Computed values

At the PET-MAD, by classical dynamics at 300 K level, In₆S₇ (space group P2₁/m) (temperature: 800) shows a linear expansion coefficient α at room temperature from uMLIP molecular dynamics of 14.3 10⁻⁶/K.
At the PET-MAD, by classical dynamics at 300 K level, HfSc₂Se₄ (space group Cmmm) (temperature: 1200) shows a linear expansion coefficient α at room temperature from uMLIP molecular dynamics of 14.2 10⁻⁶/K.